Calculated properties

Si0.5Ge0.5(100)-(2×1), with one Cl on each dimer atom, etch step (*Si)GeCl3 + *Si-Cl → *Si-*Si + GeCl4(g), where the two that stay were already bonded before the step (GeCl4 leaving, with a neighbour's Cl; once the site has reacted with 2 HCl), at the Ge that starts bonded to Cl at 2.15, Cl at 2.15, Cl at 2.15 and Si at 2.43 Å, whose 2.43 Å bond breaks, 1.22 nm² cell by r²SCAN+rVV10 (remark: includes the strain of a crowded layer; one random arrangement of the alloy) → outward dipole moment of the cell at the TS relative to the unreacted surface 0.43 e Å, Hirshfeld charge on the reacting Ge atom at the transition state 0.40 e, Hirshfeld charge on the reacting Cl atom at the transition state 0.03 e
Br/Ge(100)-(2×1) with Br-Ge-Ge-Br dimers, etch step (*Ge)2(*GeBr)GeBr + H(g) → (*Ge)(*GeBr)GeHBr + *Ge• (H• breaking the Ge-Ge back bond), 1.28 nm² slab model by r²SCAN+rVV10 → out-of-plane dipole change per cell with the reaction products still adsorbed (relative to the surface before reaction, positive outwards) 0.02 e Å
single-silanol-terminated (101) surface of α-cristobalite SiO2 with a hydroxyl density of 4.9 nm⁻², etch step (*CH2)SiF3 + HF(g) + NH3(g) → *CH3 + NH3(g) + SiF4(g) (HF breaking the last Si-C back bond, with NH3 as the proton's relay), 1.63 nm² slab model by r²SCAN+rVV10 → Δμ_⊥ per cell (outward positive, post-step minus pre-step surface, any gas product gone) 0.12 e Å
Si(110) surface with each topmost Si atom bonded to one H atom, etch step Cl2(g) → Cl (held as an anion, near the surface but with no covalent bond to it) + Cl (on the site's neighbour Si), with the surface's Si-Si parted, and Si-H formed (the first reaction of Cl2 near the Si-Si chain bond of (*Si)(*SiH)2SiH), 1.25 nm² slab model by r²SCAN+rVV10 → outward dipole moment of the cell at the TS relative to the unreacted surface -1.16 e Å, Hirshfeld charge on the reacting Si atom at the transition state 0.10 e
β-Si3N4(0001) with 6.0 × 10¹⁴ F/cm² and 6.0 × 10¹⁴ NH/cm², etch step (*N)2(*NH)SiF + HCl(g) → (*N)(*NH)SiClF + *NH (HCl breaking the Si-N back bond (to *N)), 1.50 nm² slab model by r²SCAN+rVV10 (remark: the saddle covers only a later part of the step) → outward dipole moment of the cell at the TS relative to the unreacted surface -0.06 e Å
bare rutile GeO2(110), etch step Br2(g) → Br (on 1 Ge) + Br (on 1 O) (Br2 breaking its Br-Br bond), 1.07 nm² cell by r²SCAN+rVV10 (remark: may be too low, as electrons may enter the slab's coarsely sampled conduction band; sensitive to the slab's thickness) → outward dipole moment of the cell at the TS relative to the unreacted surface 0.12 e Å
otherwise clean AlAs(110), reaction H* + H* → H2(g) (recombinative desorption) at two bonded surface atoms (Al-H and As-H), 1.36 nm² cell by r²SCAN+rVV10 → outward dipole moment of the cell at the transition state relative to the unreacted surface 0.00 e Å, μ_after − μ_before for the surface in this step (per cell, outward component, without any gaseous product) 0.03 e Å
bare α-Al2O3(1-102), etch step CHF3(g) → CHF2 (on 1 Al and 1 O) + F (on 1 Al) (CHF3 breaking its C-F bond), 1.22 nm² cell by r²SCAN+rVV10 → out-of-plane dipole change per cell with the reaction products still adsorbed (relative to the surface before reaction, positive outwards) -0.29 e Å
bare monoclinic HfO2(-111), reaction GaMe3 → GaMe2* + Me* (dissociative adsorption), 1.31 nm² cell by r²SCAN+rVV10 (remark: the saddle may be that of another motion) → outward dipole moment of the cell at the transition state relative to the unreacted surface 0.15 e Å
hydroxylated hexagonal La2O3(0001), with 10.0 OH per nm², etch step *La + *OH + HF(g) → *La-F + H2O(g) (HF turning OH into H2O), 1.20 nm² slab model by r²SCAN+rVV10 (remark: the saddle covers only a later part of the step; the surface has many forms, and lower ones may exist; the surface is metastable, as it has a lower form) → outward dipole moment of the cell at the TS relative to the unreacted surface -0.23 e Å
bare monoclinic ZrO2(001), etch step *Zr + *OH + HBr(g) → *Zr-Br + H2O(g) (HBr turning OH into H2O; once the site has reacted with 1 HBr), 1.07 nm² cell by r²SCAN+rVV10 (remark: the path doesn't form the gaseous product; the surface is metastable, as it has a lower form) → outward dipole moment of the cell at the TS relative to the unreacted surface -0.16 e Å
hydroxylated bixbyite Y2O3(111) with 3.1 bridging OH nm⁻², reaction OH* + N2H4 → NHNH2* + H2O (surface group's replacement), lateral cell size 1.94 nm² by r²SCAN+rVV10 → μ_after − μ_before for the surface in this step (per cell, outward component, without any gaseous product) 0.13 e Å